[r²SCAN] MgO6SnTe (P-31c, no. 163), for T = 600 K: lattice thermal conductivity = 4.3 W/(m K), isotopically pure lattice thermal conductivity = 4.3 W/(m K), lattice thermal conductivity in 100 nm grains = 3.5 W/(m K), lattice thermal diffusivity = 1.3 mm²/s, isochoric heat capacity = 3.23 MJ/(m³ K), heat capacity weighted anharmonic linewidth percent of frequency = 3.0
[r²SCAN] BaRhIrO6 (P312), at 600 K: lattice thermal conductivity (a) = 2.7 W/(m K), lattice thermal conductivity (b) = 2.7 W/(m K), lattice thermal conductivity (c) = 1.1 W/(m K)
[r²SCAN] Ba4Ir3NbO12 (R-3m, no. 166), for T = 300 K: lattice thermal conductivity = 4.4 W/(m K), isotopically pure lattice thermal conductivity = 4.4 W/(m K), lattice thermal conductivity in 100 nm grains = 3.4 W/(m K), lattice thermal diffusivity = 1.8 mm²/s, isochoric heat capacity = 2.41 MJ/(m³ K), heat capacity weighted anharmonic linewidth percent of frequency = 1.4
[r2SCAN+rVV10] 1T-HfTe2 (P-3m1, no. 164), for T = 600 K: lattice thermal conductivity (a) = 3.6 W/(m K), lattice thermal conductivity (b) = 3.6 W/(m K), lattice thermal conductivity (c) = 0.64 W/(m K)